Calculated properties

When pyrite FeS2 (space group Pa-3) is calculated with PBEsol, the magnetic moment is 0.00 μ_B/atom.